Computed values

Formula & System & Theory & Calculated widest gap near the Fermi level [eV] & Calculated gap between filled and empty levels [eV] & Largest spin moment on one atom [μB] & Largest orbital moment on one atom, in size [μB] \\
\hline
Br6 Cd1 V2 & free-standing 2D crystal & HSE06+SOC & 3.456 & 3.456 & 2.690 & 0.022 \\